r2SCAN+U run on iron orthoniobate (FeNbO₄) in C2/m finished: crystallographic density Dx = 4.60 g/cm^3, ΔE vs. competing phases = -17 meV per atom
r2SCAN+rVV10 run on K₂SiP₂ in Ibam finished: crystallographic density Dx = 2.10 g/cm^3, ΔE vs. competing phases = -104 meV per atom, cohesion energy = 3.36 eV atom⁻¹
r²SCAN run on La₂MnRuGa₂ intermetallic in P4̄m2 finished: crystallographic density Dx = 6.98 g/cm^3, cohesion energy = 4.34 eV atom⁻¹, D(EF) = 0.466 per eV per atom
r²SCAN run on NaB₂AsO₆ in R3̄ finished: crystallographic density Dx = 3.68 g/cm^3, ΔE vs. competing phases = 28 meV per atom, cohesion energy = 5.42 eV atom⁻¹